Calculations on the H–W complex (H_i–W_Hf) in hafnium zirconate [Pc, monoclinic] (polar orthorhombic, Hf–Zr ordered on alternate (001) planes, defect charge +1, spin 1, roughly C1-symmetric) with r2SCAN on HSE06 geometries yield a spin population summed over all H atoms of 0.02 electrons, a spin population summed over all Hf atoms of 0.03 electrons, a spin population summed over all O atoms of 0.43 electrons, a spin population summed over all W atoms of 1.48 electrons and a spin population summed over all Zr atoms of 0.06 electrons.